DFT results

Q: What does r2SCAN meta-GGA give for TiMoN2 [P-6m2] (at 6 GPa)?
A: The DOS near EF (about ±0.2 eV) is 0.278 states/eV per atom and the Fermi-surface average of vF is 2.222 10⁵ m/s.

Q: What does vdW-DF-C09 give for hexagonal close-packed Ti ((0001) biaxial strain, ε = -1.6%)?
A: The DOS near EF (about ±0.2 eV) is 1.033 states/eV per atom, the Fermi-surface average of vF is 2.805 10⁵ m/s, the E(ε) − E(0) is 6.296 meV/atom and the direction-averaged in-plane stress σip (positive for tension) is -3.820 GPa.

Q: What does optB86b-vdW give for B1 InN?
A: The DOS near EF (about ±0.2 eV) is 0.021 states/eV per atom.

Task: estimate the DFT (PBE) result for HfSnS₄ [P-4m2].
Answer: DOS near EF (about ±0.2 eV) 0.123 states/eV per atom

Task: estimate the AM05+SOC result for antiperovskite Sc3AlC [Pm-3m].
Answer: DOS near EF (about ±0.2 eV) 0.231 states/eV per atom

Task: estimate the DFT-LDA result for a freestanding sheet of Ta₃MoSe₈.
Answer: DOS near EF (about ±0.2 eV) 0.233 states/eV per atom

Task: estimate the SCAN result for Li₂RhAl [F-43m] (uniaxial strain ε = +2.4% along [110]).
Answer: DOS near EF (about ±0.2 eV) 0.316 states/eV per atom and Fermi-surface average of vF 8.056 10⁵ m/s

Task: estimate the r2SCAN meta-GGA result for a freestanding sheet of TiSnS₂Se₂.
Answer: DOS near EF (about ±0.2 eV) 0.129 states/eV per atom